BaAu2SiSe2Te2 in C2 by r²SCAN+D3(BJ)-ATM -> atomic volume 30.1 Å3/atom
TaTi3 in I4/mmm by rSCAN -> atomic volume 17.5 Å3/atom
GaK₄I₅ in I4, No. 79 by r²SCAN -> atomic volume 43.2 Å3/atom
Zn₂YGe in P4/mmm, No. 123, +2.4% isotropic strain within the (001) plane by LDA -> atomic volume 17.9 Å3/atom